{"formula": "hexagonal GaN", "case": "Sc on the Ga site neighboring B on the Ga site (Sc_Ga–B_Ga), charge +1, Cs symmetry, local vibrational mode: the 8th highest of 8, in a phonon gap", "xc": "r2SCAN", "share of the mode's kinetic energy (on an N 1.53 Å from the defect's B, the higher in share of 2 such)": 0.25, "share of the mode's kinetic energy (on an N 1.53 Å from the defect's B, the lower in share of 2 such)": 0.25, "share of the mode's kinetic energy (on the defect's B)": 0.19, "share of the mode's kinetic energy (on an N 1.49 Å from the defect's B)": 0.12}